AgAl5NbW2 [No. 5], +0.5% biaxial strain parallel to (100) / r²SCAN / lattice parameter a 4.466 angstrom / unit-cell parameter b 9.905 angstrom / lattice parameter c 6.901 angstrom / calculated density 8.109 g/cm³ / ⟨d_NN⟩ 2.628 angstrom / shortest center-to-vertex distance in the Ag coordination polyhedron 2.473 angstrom
N8Ta5Zr3 [No. 38] / r²SCAN / calculated density 12.09 g/cm³ / ⟨d_NN⟩ 2.217 angstrom / lattice parameter a 5.558 angstrom / unit-cell parameter b 6.065 angstrom / lattice parameter c 10.51 angstrom / mean distance d_avg of the 6 nearest atoms from the Zr site 2.251 angstrom
HfO4V [No. 113], cell parameters taken from HfNbO4 / mBEEF (remark: doubtful: the cell isn't fully relaxed) / total magnetic moment per atom 0.17 μB per atom
double perovskite Ba2MnMoO6 / GGA-PBEsol (remark: doubtful) / bulk modulus B 110 GPa
NiRu5W2 [No. 38], +2% biaxial strain parallel to (001) / r²SCAN / lattice parameter a 4.385 angstrom / unit-cell parameter b 5.551 angstrom / lattice parameter c 9.215 angstrom / calculated density 13.79 g/cm³ / ⟨d_NN⟩ 2.659 angstrom / shortest center-to-vertex distance in the Ni coordination polyhedron 2.669 angstrom
AsFe [No. 194] / rSCAN (remark: not the ground state; doubtful: it includes the strain energy of another functional's geometry) / formation energy 0.02 eV/atom; vs observed: AsFe (westerveldite, Pnma): formation enthalpy = -43.51 kJ/mol, or -0.2255 eV/atom (298.15 K)
ScRhIn5 [P4/mmm], +1% uniaxial strain along [100] / PET-MAD-S 1.6 (machine-learned potential) / cell volume per atom 21.9 Å3/atom
Pb5S2Se2Te [No. 12] / BLYP (remark: doubtful) / m_e* 0.14 m_e